Simulation summary

compound	space group	case	method	remark	result
HfO2	No. 29	Hf-site Si complexed with Hf-site La, charge 0, spin 1/2, about C1 symmetry, nucleus: O with 3 Hf at 2.06 to 2.12 Å, 2.56 Å from the atom with the most spin	hybrid DFT (HSE06)	a lower, rearranged state exists; the electron may be partly the host's own	¹⁷O HFC principal value A_ii (lowest in magnitude) -0.25 MHz; oxygen-17 hyperfine interaction tensor eigenvalue with the middle absolute value -0.44 MHz; oxygen-17 hyperfine interaction tensor eigenvalue farthest from zero -24.7 MHz; core spin-polarisation contribution to A_iso(¹⁷O) 6.70 MHz
SiO2(101) (α-cristobalite, 4.9 single silanols/nm²)	-	reaction Mg-O-H* + ZrCl4 → Mg-O-ZrCl3* + HCl (next cycle's ligand exchange; following O-H* + MgCp2 → O-Mg(C5H5)* + CpH and then O-Mg(C5H5)* + H2O → O-Mg(OH)* + CpH; the grafted Mg is bonded to two O and one OH of the surface), in-plane supercell area of 1.63 nm²	r²SCAN+rVV10	not checked against measurements; includes a rearrangement of the surface; other bonds change too; the reference surface relaxed to a lower form; the starting fragment isn't quite the equation's; the surface rearranged as it relaxed	reactant E_ad (negative for exothermic adsorption) -2.30 eV